DFT results

According to r²SCAN+rVV10, the band of the antisymmetric Si-C stretch of CH3 bonded to Si (2 modes per cell) at the reacting site after the step C-H* + SiMe3(NMe2) → C-SiMe3* + HNMe2 on diamond(111) with each topmost C atom bonded to one H atom (in-plane cell area of 0.9 nm²) (remark: not checked against measurements; the product may have lower forms) has an IR intensity per cell with the field normal to the surface of 0.0 km/mol.
According to DD-PBE0, interstitial H in amorphous Sn-Zn oxide (Sn:Zn = 1:1) (Fermi level at the conduction band minimum, against ½H2) (remark: a learned potential made the glass; the activation energy is too high, to judge by measurements on In-Ga-Zn oxides) has a sample-to-sample standard deviation of the sum of the lowest formation energy and the long-range migration barrier, charge state +1 of 0.09 eV.
At the DFT-r2SCAN level, Mn at the Σ5 (001) twist grain boundary in fcc Rh (substituting for Rh 1.1 Å from the boundary plane, one solute atom per 0.72 nm²) (remark: this method missed its lab check) shows an impurity segregation energy with respect to the substitutional position in bulk Rh (negative = attractive) of -0.07 eV.
According to DFT-HSE06, the (v_O + Sc_Hf) complex in HfO4Zr (Pc) (polar orthorhombic phase, Hf and Zr in alternate (001) planes, charge +2, spin 1/2, on the O site with 2 Hf and 1 Zr at a mean 2.11 Å, about C1 symmetry, nucleus: Hf with 7 O at 2.06 to 2.26 Å, 3.16 Å from the atom with the most spin) (remark: the isotropic part lacks core polarization) has an A_iso(¹⁷⁷Hf) of -1.70 MHz and a dipolar ¹⁷⁷Hf hyperfine coupling constant T (A∥ = a_iso + 2T) of 0.21 MHz.
At the LAK on r²SCAN geometries level, an O atom (neighbours Zn at 1.91 Å (which has 3 O), In at 2.06 Å (4 O), In at 2.29 Å (6 O); 1.98 Å from the defect) with the most spin in its sphere at an O vacancy with one H 3.8 Å away (charge 0; as H on metal; the missing O was bonded to 1 In and 2 Zn; the metals nearest to the vacant site are Zn at 1.8 Å, In at 1.9 Å, Zn at 2.1 Å, Zn at 2.5 Å and Zn at 3.2 Å) in low-density non-crystalline InGaZnO4 (mass density 5.24 g/cm³) (remark: not checked against measurements; a learned potential made the glass; this form is never the stable one in HSE06) shows a ¹⁷O isotropic hyperfine coupling constant of -74.0 MHz, a smallest-magnitude ¹⁷O A-tensor principal component of -52.0 MHz, a ¹⁷O HFC tensor principal value of intermediate magnitude of -53.0 MHz and a ¹⁷O hyperfine coupling Azz (largest-magnitude principal value) of -118 MHz.
According to DFT-PBEsol, the band of the bend of OH bonded to Hf and Si (one mode per cell) at the reacting site after the step In-O-H* + HfCl4 → In-O-HfCl3* + HCl (earlier: InMe3 binds at O-H and loses Me as CH4, then H2O replaces the grafted group's Me with OH, releasing CH4 (twice)) on α-cristobalite SiO2(101) with 4.9 single silanols per nm² (1.6 nm² cell) (remark: such values missed their lab check in r2SCAN+rVV10; another conformer than in r2SCAN+rVV10; the product may have lower forms) has an ω_harm of 1245 1/cm.
At the DFT-r2SCAN level, an O atom (bonded to 2 In and 2 Zn; 3.48 Å from the defect) at two interstitial H from a split H2 (charge 0; as one H on metal and a hydroxyl; the metals nearest to either H are Zn at 1.6 Å, Zn at 2.4 Å, Zn at 2.4 Å, Zn at 2.5 Å and In at 2.6 Å) in amorphous In-Zn oxide (In:Zn = 1:2) (remark: such values missed their lab check; a learned potential made the glass) shows a nuclear quadrupole coupling constant C_Q of ¹⁷O of 2.80 MHz and an EFG asymmetry parameter η of 0.66.
According to B2GP-PLYP-D3(BJ)//ωB97X-D3(BJ), the gas-phase dissociative ionization e⁻ + Se(NEt2)(OH) → Se(OH) + NEt2⁺ (rearranged) + 2 e⁻ (remark: not checked against measurements) has a thermochemical threshold Eth(0 K) of 7.30 eV.
According to RPBE//rev-vdW-DF2, the reaction TaBr5* → TaBr4* + Br* on Si-terminated TaSi2(10-12) precovered with 6.5 I per nm² (1.53 nm² cell) (remark: the surface itself rearranges; the layer rearranges into a higher form than its reference, and a lower one may exist; the search may have missed a lower arrangement of the layer; only an estimate, as no saddle converged) has a saddle-point energy with respect to the gaseous reactant of 2.20 eV.
At the r²SCAN+rVV10 level, one triplet O2 molecule in ZrO2 in non-crystalline form (at one cell's bottleneck, in a ring of 4 Zr and 4 O atoms, centred 1.69 Å from the nearest atom of the undisturbed glass, closest contact O to O 2.18 Å, at the transition state) (remark: a learned potential made the glass; bonds of the glass change; the search can miss sites where the gas takes an electron or reacts; for the intact gas, which may also react with the glass; the gas is partly an ion, which semilocal DFT favours; some of the gas's spin passes to the glass; a lower path may be missing) shows a molecular Bader charge of -0.66 e, a molecular spin moment ratio μ_mol/μ_free of 0.62, a length of the intramolecular bond (r_intra) of 1.326 angstrom, a displacement of the most displaced atom of the amorphous host of 0.93 angstrom and a strain energy E_strain of the host glass of 2.13 eV.
At the DFT-r2SCAN level, an H atom (neighbours Ga at 1.81 Å (which has 4 O), In at 1.96 Å (5 O), In at 2.23 Å (5 O); nearest O at 2.44 and 2.49 Å) at an O vacancy holding one H (charge +1; as H on metal; the missing O was bonded to 3 In and 1 Ga; nearest metals Ga at 2.0 Å, In at 2.1 Å, In at 2.2 Å, In at 2.4 Å and In at 3.6 Å) in amorphous indium gallium oxide with an atomic In:Ga ratio of 3:1 (remark: such values missed their lab check, which had only other elements; a learned potential made the glass) shows a nuclear quadrupole coupling constant C_Q of ²H of -0.028 MHz and an EFG asymmetry parameter η of 0.89.
At the DFT-HSE06 level, Ti on Mg's site next to a vacancy of Mg in MgO (Fm-3m) (charge +1, spin 1/2, about Cs symmetry, nucleus: O with 6 Mg at 2.08 to 2.14 Å, 2.94 Å from the atom with the most spin, mean of 2 alike) (remark: HSE06, which gave the structure, may spread the hole too far) shows a principal component of A(¹⁷O) with the smallest absolute value of 2.85 MHz, an oxygen-17 hyperfine interaction tensor eigenvalue with the middle absolute value of 2.88 MHz, a principal component of A(¹⁷O) with the largest absolute value of -12.1 MHz and a core-polarisation term of the isotropic ¹⁷O HFCC of 3.98 MHz.
According to transition-state theory with Eckart tunneling on PW6B95-D3(BJ)//ωB97X-D3(BJ), the gas-phase ligand exchange Rh(C2H5)2Cl + Zn(C2H5)2 → Rh(C2H5)3 + Zn(C2H5)Cl (remark: not checked against measurements; overstated, as the saddle lies below the reactants) has a log10 of the high-pressure-limit rate constant (cm³ molecule⁻¹ s⁻¹) at 100 °C of -9.7, a log10 of the high-pressure-limit rate constant (cm³ molecule⁻¹ s⁻¹) at 200 °C of -10.6, a log10 of the high-pressure-limit rate constant (cm³ molecule⁻¹ s⁻¹) at 300 °C of -11.6 and a log10 of the high-pressure-limit rate constant (cm³ molecule⁻¹ s⁻¹) at 400 °C of -12.4.
According to r²SCAN molecular dynamics, the recoil ejection of SiBr from the surface of initially bare Si(100), with buckled dimers (p(2×2)), then modified (added Br: 6.8 per nm²) (kick along the outward normal to the group SiBr as a whole, which has 3 Si-Si bonds to the surface and whose Si lies 2.10 Å below the highest atom, 1.18 nm² cell at 0 K, one trajectory after a recoil of 16.57 eV) has a pull-back force on SiBr at 81.56 fs of 1.12 eV/Å, a pull-back force on SiBr at 95.44 fs of 0.66 eV/Å, a pull-back force on SiBr at 107.73 fs of 0.31 eV/Å and a pull-back force on SiBr at 122.6 fs of 0.12 eV/Å.
According to RPBE//r²SCAN+rVV10, the reaction CH3Cl(g) → CH3* + Cl* (dissociative adsorption; CH3 goes to the C atom and Cl to the Si atom) at two bonded surface atoms (bare Si and bare C) on 4H-SiC(11-20) (rest of the surface covered with H) (in-plane supercell area of 1.07 nm²) (remark: r2SCAN+rVV10 missed its lab check on barriers) has a barrier height ΔE‡ referenced to the adsorbed reactant state of 0.73 eV, a relative energy of the TS (separated reactants = 0) of 0.75 eV and a reverse barrier height of 3.12 eV.
At the DFT-r2SCAN level, an O atom (bonded to 1 In and 3 Zn; 2.60 Å from the defect) at interstitial H (charge -1; as H on metal; nearest metals Zn at 1.7 Å, In at 1.8 Å, Zn at 2.7 Å, Zn at 2.8 Å and Zn at 3.0 Å) in In-Ga-Zn oxide (amorphous, 2:1:3 metal atomic ratio) (remark: such values missed their lab check; a learned potential made the glass; usually not the lowest form at this charge; includes a lasting rearrangement of the glass) shows a nuclear quadrupole coupling constant C_Q of ¹⁷O of -1.99 MHz and an EFG asymmetry parameter η of 0.83.
At the DFT-r2SCAN level, the (Ge_Ga + Fe_Ga) complex in beta-Ga2O3 (C2/m) (lowest formation energy configuration for each q) (remark: the pair may not be bound; not checked against measurements) shows a relaxation volume ΔV_rel of the +2 charge state, Fermi energy at the valence band edge of -1.6 Å^3 and an Ω_rel for q = +2 with EF at the conduction-band minimum of 12.8 Å^3.
At the PBE0-D3(BJ)/SMD//B3LYP-D4 with 12 explicit outer waters level, the aqueous half-reaction [Sn(C6H5O7)(OH)3]²⁻ + 2 H⁺ + 2 e⁻ ⇌ [Sn(C6H4O7)(H2O)]²⁻ + 2 H2O (ligand, in any protonation state: citrate) (remark: the method's mean absolute error on like measurements is 0.19 V) shows a standard reduction potential E° versus the standard hydrogen electrode of 0.20 V.
According to optB88-vdW on rev-vdW-DF2 geometries, an ordered monolayer of the phosphonic acid C10H6F17O3P (R-PO(OH)2 → RPO3H* + ½ H2, R = 1H,1H,2H,2H-perfluorodecyl) on bare Cu(110) (2.79 molecules per nm², 1 per cell) (remark: not checked against measurements; a thicker slab binds a little more weakly) has an average reaction energy per adsorbate (uncoated surface and gas as reference, negative = favourable) of -3.07 eV.
At the RPBE level, the (v_Zr + Nb_Zr) complex in B1 NZr (lowest-energy structure on the migration pathway) (remark: a rival form or path lies close; not checked against measurements) shows a relaxation volume ΔV_rel of -5.9 Å^3.
According to DFT-HSE06, interstitial H near the interface of amorphous La2O3 on amorphous SiO2 (1.6 Å into the amorphous La2O3 from interface 2, bonded to 1 La + 1 O at charge +1, bonded to 3 La at charge -1, Fermi level at the VBM of amorphous La2O3, against H2 molecules) (remark: one site in one model; not checked against measurements) has an E_f (q = +1) of -3.39 eV and an E_f (q = -1) of 3.05 eV.
According to RPBE + transition-state theory with a kT/h prefactor, a Ge dangling bond (backed by two Ge and one Si) near the interface of SiO2 on relaxed Si0.25Ge0.75(001) (0.5 Å into the Si0.25Ge0.75 from interface 2, total charge 0, reaction: Ge• + H2O → Ge-OH + H) (remark: one path at one site in one model; the bonds that change differ from those named; the released atom ends up bonded, not free; may include a change elsewhere in the stack; not checked against measurements) has a log10 of the ZPE-corrected reverse rate constant in s⁻¹ at 125 °C of 5.5 and a log10 of the ZPE-corrected reverse rate constant in s⁻¹ at 400 °C of 8.8.
At the r²SCAN+rVV10 level, the reaction O-H* + ZrCp(NMe2)3 → O-Zr(C5H5)(NMe2)2* + HNMe2 (first ligand exchange) on hydroxylated m-HfO2(-111) surface bearing 2.3 terminal and 2.3 bridging OH plus 2.3 H2O per nm² (A = 1.31 nm² per surface cell) shows a Zr–O distance for the bond formed in the reaction, in the product of 2.29 angstrom.
At the PW6B95-D3(BJ)//ωB97X-D3(BJ) level, the reaction of Ta(CH3)3Cl2 with HI to form Ta(CH3)2Cl2I and CH4 in the gas phase (remark: the same calculation in ωB97M-V missed its lab check on activation energies) shows an enthalpy of activation at 298 K (singlet pathway, from separated reactants) of 25.7 kJ mol⁻¹.